SnMg2SiN4 (No. 82) / DFT (PBE) (remark: without LO-TO splitting) / ω_max(Γ): 749 1/cm
BiSbSeTe2 (No. 11) / MACE-MPA-0+D3(BJ) (machine-learned potential) (remark: without LO-TO splitting) / ω_max(Γ): 174 1/cm
Zr2Ti2NbN5 (C2/m) / MACE-MPA-0 (machine-learned potential) (remark: without LO-TO splitting) / ω_max(Γ): 532 1/cm
Y3Si2I (P-3m1) / DFT (PBEsol) (remark: without LO-TO splitting) / ω_max(Γ): 289 1/cm
Zr2Hf2CN3 (No. 160) / PET-OMat-S (machine-learned potential) (remark: without LO-TO splitting) / ω_max(Γ): 596 1/cm
PtCoOSe (R3m) / CHGNet 0.3.0 (machine-learned potential) (remark: without LO-TO splitting) / ω_max(Γ): 548 1/cm
Co2Cu (P2/m) / MEAM (force field) (remark: without LO-TO splitting) / ω_max(Γ): 245 1/cm
Al6Cu2NiCo (No. 156) / PET-OMat-S (machine-learned potential) (remark: without LO-TO splitting) / ω_max(Γ): 364 1/cm
In3P2As (No. 119) / DFT (PBE) (remark: without LO-TO splitting) / ω_max(Γ): 304 1/cm
SnPbSSe (No. 160) / PET-OMat-S (machine-learned potential) (remark: without LO-TO splitting) / ω_max(Γ): 179 1/cm
KNaI2 (R-3m) / PET-OMat-S (machine-learned potential) (remark: without LO-TO splitting) / ω_max(Γ): 141 1/cm
NbNiAl2 (I-4m2) / DFT (PBEsol) (remark: without LO-TO splitting) / ω_max(Γ): 373 1/cm